According to LAK on r2SCAN geometries, wurtzite-phase CdSe (P6_3mc) with an Ga concentration of 4.9×10²⁰ cm⁻³ (2.78% of the Cd sites) (neutral dopant repeated periodically, cell clamped at the dopant-free r2SCAN+rVV10 lattice, SO coupling ignored) (remark: not checked against measurements) has an energy shift of the top of the valence band on doping, with the cores of the host atoms lined up of -0.033 eV, a band-unfolding weight of the VBM state of 95 %, a Ga share of the VB edge of 0.1 %, a ΔE$_{CBM}$ (doped minus undoped, host cores aligned) of -0.116 eV, a Bloch character retained by the conduction band edge of 94 % and a percentage contribution of gallium to the conduction band minimum (CBM) of 4.9 %.

At the r2SCAN on HSE06 geometries level, a Ti-on-Hf substitution adjacent to a Mg-on-Hf substitution (TiHf–MgHf) in hafnium zirconate (Pc, No. 7) (polar orthorhombic phase, Hf and Zr in alternate (001) planes, charge -1, spin 1/2, about C1 symmetry, nucleus: O with 2 Zr at 2.04 to 2.15 Å and 1 Hf at 2.15 Å, 2.81 Å from the atom with the most spin) (remark: this charge is never the stable one) shows a ¹⁷O C$_{Q}$ of 2.05 MHz and a Voronoi spin population of the atom of 0.026 electrons.

According to r2SCAN-D4//ωB97X-D3(BJ), gaseous Cr(CO)5(PF3) (name: pentacarbonyl(trifluorophosphine)chromium) (remark: not checked against measurements) has an electron affinity E(optimized neutral) − E(optimized anion) of 0.92 eV and a VDE (anion) of 3.38 eV.

At the transition-state theory on RPBE with r2SCAN+rVV10's prefactor level, a single Pt adatom on Cu(110) under 1.5% of biaxial tension (remark: not checked against measurements) shows a rate constant k$_{hop}$(25 °C) per path, easiest direction of 52000 s⁻¹, a rate constant k$_{hop}$(100 °C) per path, easiest direction of 1.7e+06 s⁻¹, a rate constant k$_{hop}$(250 °C) per path, easiest direction of 9.1e+07 s⁻¹ and a rate constant k$_{hop}$(400 °C) per path, easiest direction of 8.2e+08 s⁻¹.